{"formula": "orthorhombic Rb2BeF4", "sg": "Pnma, orthorhombic", "xc": "r2SCAN", "compression modulus [GPa]": 32}
{"formula": "triclinic Ca5As2", "sg": "P-1, triclinic", "xc": "r2SCAN+rVV10", "cell volume per atom [Å³/atom]": 30}
{"formula": "Sc2Co3Ga4", "sg": "Fmmm", "xc": "r2SCAN", "principal EFG component Vzz at the Sc site [×10²¹ V/m²]": -0.98, "ηQ(Sc)": 0.54, "Sc quadrupolar coupling constant CQ (absolute value) [MHz]": 5.22, "highest pure quadrupole resonance frequency of scandium [MHz]": 1.09, "principal EFG component Vzz at the Ga site [×10²¹ V/m²]": -7.23, "ηQ(Ga)": 0.77}
{"formula": "triclinic C16H19BrN2O", "sg": "P-1, triclinic", "xc": "r2SCAN+rVV10", "mean Bader charge on carbon atoms [e]": 0.20, "mean Bader charge on hydrogen atoms [e]": 0.03, "mean Bader charge on oxygen atoms [e]": -1.23, "mean Bader charge on nitrogen atoms [e]": -1.29, "mean Bader charge on bromine atoms [e]": -0.02}
{"formula": "hexagonal Ba4Sb2O9", "sg": "P63/m, hexagonal", "xc": "HSE06", "calculated E_gap [eV]": 4.9}
{"formula": "monoclinic NaAsSe3", "sg": "P21, monoclinic", "xc": "r2SCAN+rVV10", "cell volume per atom [Å³/atom]": 27}
{"formula": "monoclinic LiPb2OsO6", "sg": "P21/c, monoclinic", "xc": "r2SCAN", "calculated band gap including spin-orbit coupling [eV]": 0.00}
{"formula": "orthorhombic Sc5SbSe4", "sg": "Immm, orthorhombic", "xc": "r2SCAN", "DOS(EF) [per eV per atom]": 0.57}
{"formula": "orthorhombic Ag(O2)F", "sg": "C2221, orthorhombic", "xc": "HSE06", "calculated E_gap [eV]": 2.3}
{"formula": "cubic MnFeIrSi", "sg": "F-43m, cubic", "xc": "r2SCAN", "cell volume per atom [Å³/atom]": 12}
{"formula": "orthorhombic Y3Zn9Al2", "sg": "Immm, orthorhombic", "xc": "r2SCAN", "mean atoms-in-molecules (AIM) basin volume for Y [Å3]": 16.0, "mean atoms-in-molecules (AIM) basin volume for Zn [Å3]": 18.9, "mean atoms-in-molecules (AIM) basin volume for Al [Å3]": 14.8}
{"formula": "trigonal CoRe2O8", "sg": "P-3m1, trigonal", "xc": "r2SCAN+U+rVV10", "effective density of states at the valence band edge at 300 K [per cm³]": 3.6e+20, "VB1–VB2 splitting in the spin channel of the VBM [eV]": 0.12, "energy separation between the spin-up and spin-down valence-band maxima [eV]": 0.71}